r²SCAN+rVV10 predicts that a gain peak (mostly the antisymmetric C-H stretch of CH3 bonded to C) in the infrared difference spectrum (after less before, reacting groups only, field normal to the surface, 20 cm-1 line width) of the step Hf-O-H* + ZnEt2 → Hf-O-ZnEt* + C2H6 (earlier: HfCl4 binds at O-H and loses Cl as HCl, then H2O replaces the grafted group's Cl with OH, releasing HCl (three times)) on α-cristobalite SiO2(101) with a single-silanol density of 4.9 nm⁻² (A_cell = 1.6 nm²) (remark: not checked against measurements; the product may have lower forms) has an infrared intensity gained (per cell, as that of one line of the same height) of 11 km/mol. RPBE gives PtCoO2 (R-3m) (delafossite structure, in shear on (0001) along [01-10], other stresses relaxed) (remark: not checked against measurements) an engineering shear strain at the peak stress of 35 %.